r2SCAN+rVV10 run on BAsO3Se in P21 finished: volume = 14.9 Å³/atom
r2SCAN run on Pt2CuGa in P4/mmm finished: density = 15.56 g/cm³, energy above competing phases = 6 meV/atom, cohesive energy = 5.04 eV/atom, states at Fermi level = 0.19 per eV per atom
r2SCAN+U run on Y3MnO6 in Ibca (remark: the magnetic order is undecided) finished: largest atomic moment = 3.35 μB, magnetisation = 0.17 T, lead of parallel spins over the best other order = 0.0 meV per magnetic atom
r2SCAN run on Mn2Co3 in R-3m, (10-11) surface finished: surface energy = 2.36 J/m2
r2SCAN run on TiWN2 in P4/mmm finished: shear modulus = 129 GPa, Young's modulus = 343 GPa
r2SCAN run on Sc5MgSi in P4/mmm finished: computed band gap = 0.00 eV
HSE06 run on TcTe2O6 in P-421m finished: computed least direct gap = 2.58 eV
r2SCAN+rVV10 run on HoMnPS in P21/m (remark: 4f moments left out) finished: largest atomic moment = 4.01 μB, magnetisation = 0.00 T, lead of parallel spins over the best other order = -236 meV per magnetic atom
r2SCAN run on Fe2AlS4 in R3m (remark: the magnetic order is undecided) finished: net moment = 0.57 μB/atom
HSE06 run on Cs3YBi2Se6 in C2/m finished: computed band gap = 2.39 eV
r2SCAN run on InN (indium nitride) finished: shear modulus = 57 GPa, Young's modulus = 150 GPa
r2SCAN run on CaMnHf2Se6 in R3 finished: largest atomic moment = 4.42 μB, magnetisation = 0.00 T, lead of parallel spins over the best other order = -6 meV per magnetic atom
r2SCAN run on CaAlSn5 in Cmc21 finished: energy of formation = -0.09 eV/atom
r2SCAN run on Nb6Si in C2/m finished: density = 7.88 g/cm³, energy above competing phases = 75 meV/atom, cohesive energy = 6.39 eV/atom, states at Fermi level = 0.85 per eV per atom
r2SCAN run on Ni2Pd3(01-11) surface in P-3m1 finished: work function = 5.00 eV
r2SCAN+rVV10 run on NiCdZn in Imma finished: energy of formation = -0.12 eV/atom